First-principles data

| Formula | Symmetry | System | Theory | Remark | Result |
|---|---|---|---|---|---|
| δ-Sb$_2$Te | - | point defect Sn$_{\mathrm{Sb}}$ (site 1 of 3), 1 out of 24 | r²SCAN+D3(BJ) | - | density of states within about 0.4 eV of the Fermi level 0.163 states/eV per atom |
| α-Sr2CuB2O6 | - | Cu(Sr)^×, 44 atoms/cell | DFT-PBEsol | doubtful: the moment doesn't fit the electron count, so bands are partly filled on this k-mesh | net spin moment of the cell 4.486 μB; largest spin moment on one atom 0.578 μB |
| Hf2Se3Te | P2/m | neutral Te-on-Se antisite (site 3 of 3), 24-atom cell, from the pure elements | DFT (LDA) | doubtful: it includes the strain energy of another functional's geometry | formation energy 0.72 eV |
| CoSn | - | (10-10) film, about 10 Å thick | DFT-PBEsol | - | work function 4.32 eV |